## cubic ThMgNi4 in F-43m
r2SCAN results
total magnetic moment per atom: 0.00 Bohr magnetons per atom

## monoclinic Cs2PtAu2(CN)6 in C2/m
r2SCAN results
total magnetic moment per atom: 0.00 Bohr magnetons per atom

## tetragonal KNaAl2S4 in I422
HSEsol results
cell volume per atom: 21.0 Å³/atom

## Eu3AsN in Pm-3m
r2SCAN results
density ρ: 7.60 g/cm^3
decomposition energy (negative if stable): 40 meV atom⁻¹
cohesive energy: 4.02 eV per atom
density of states at the Fermi energy: 0.52 per eV per atom